DFT results

| formula | symmetry | method | mean distance from the P site to its 5 nearest neighbours [Å] |
|---|---|---|---|
| PS2 | No. 12 | HSE06+D3 | 2.386 |